First-principles data

- ZrMo₆O₂₀ (space group P-1): r²SCAN electronic permittivity 4.71, lowest optical vibration at Γ 30 cm⁻¹, highest vibration at Γ, with the longitudinal shift 1024 cm⁻¹, static permittivity across the layers 17.51
- ScGaAs2 (space group Pmc21): r²SCAN electronic permittivity 10.33, lowest optical vibration at Γ 40 cm⁻¹, highest vibration at Γ, with the longitudinal shift 316 cm⁻¹, mean frequency of the polar vibrations 186 cm⁻¹
- Al2Ti2SnSi2O13 (space group P312): r²SCAN electronic permittivity 3.59, lowest optical vibration at Γ 118 cm⁻¹, highest vibration at Γ, with the longitudinal shift 1289 cm⁻¹
- CoTiTa₂O₈ (space group Immm): HSE06, on the structure from r2SCAN+U electronic permittivity 5.16
- La₄Ti₃O₁₂ (space group P31c): r2SCANh electronic permittivity 5.04, lowest optical vibration at Γ 54 cm⁻¹, highest vibration at Γ, with the longitudinal shift 777 cm⁻¹
- Si28B4C31 (space group P-43m): r²SCAN electronic permittivity 6.51, lowest optical vibration at Γ 267 cm⁻¹, highest vibration at Γ, with the longitudinal shift 1046 cm⁻¹, mean frequency of the polar vibrations 793 cm⁻¹
- MgSn₆Ge₇Te₁₄ (space group R3): r²SCAN electronic permittivity 39.29
- Li₂TiMoO₆ (space group R3): r2SCANh electronic permittivity 4.97, lowest optical vibration at Γ 169 cm⁻¹, highest vibration at Γ, with the longitudinal shift 931 cm⁻¹
- LiGaTiGeO₆ (space group Cm): r²SCAN electronic permittivity 4.32, lowest optical vibration at Γ 110 cm⁻¹, highest vibration at Γ, with the longitudinal shift 850 cm⁻¹, lowest polar vibration 110 cm⁻¹, static birefringence 1.80
- SrB₂O₄ (space group Pbca): r²SCAN electronic permittivity 2.64, lowest optical vibration at Γ 52 cm⁻¹, highest vibration at Γ, with the longitudinal shift 1588 cm⁻¹
- BaSeO₃ (space group Cc): r²SCAN electronic permittivity 3.48, lowest optical vibration at Γ 72 cm⁻¹, highest vibration at Γ, with the longitudinal shift 796 cm⁻¹, mean frequency of the polar vibrations 111 cm⁻¹
- CuV2O6 (space group P-1): HSE06, on the structure from r2SCAN+U electronic permittivity 4.53